First-principles data

[r²SCAN] barium silver gallium germanide (BaAg2GaGe) (space group No. 129), (100) face, 4.5 Å thin film: avg. NN distance rNN = 2.708 Å, distance between the top and bottom atomic planes of the slab = 2.824 Å, separation of the closest pair of atoms = 2.512 Å
[GGA-PBEsol] ScTiNi intermetallic (space group No. 189), (10-10) face, 3.6 Å thin film: avg. NN distance rNN = 2.382 Å, distance between the top and bottom atomic planes of the slab = 3.148 Å, separation of the closest pair of atoms = 2.218 Å
[HSE] yttrium bismuth vanadium oxide (YBiV2O8) (space group No. 119), (100) face, 10.8 Å thin film: avg. NN distance rNN = 1.793 Å, distance between the top and bottom atomic planes of the slab = 9.742 Å, separation of the closest pair of atoms = 1.640 Å
[rVV10] In2S3Si (space group No. 2), 2D sheet, 1L: avg. NN distance rNN = 2.397 Å, thickness d from the bottommost to the topmost atom = 4.235 Å, lattice parameter a = 6.437 Å, b = 8.304 Å
[HSE] yttrium gallium selenide (YGaSe2) (space group No. 166), (11-20) face, 4.0 Å thin film: avg. NN distance rNN = 2.752 Å, distance between the top and bottom atomic planes of the slab = 2.104 Å, separation of the closest pair of atoms = 2.712 Å
[r²SCAN] VNi2Ga (space group Fm-3m), (110) surface, 8.1 Å film: avg. NN distance rNN = 2.394 Å, distance between the top and bottom atomic planes of the slab = 6.285 Å, separation of the closest pair of atoms = 2.367 Å
[HSE] thallium(I) bromide (TlBr) (space group No. 194), (11-20) face, 11.2 Å thin film: avg. NN distance rNN = 3.251 Å, distance between the top and bottom atomic planes of the slab = 9.151 Å, separation of the closest pair of atoms = 3.131 Å
[r²SCAN] hexagonal SnTi3, (10-11) face, 10.3 Å thin film: avg. NN distance rNN = 2.762 Å, distance between the top and bottom atomic planes of the slab = 9.350 Å, separation of the closest pair of atoms = 2.601 Å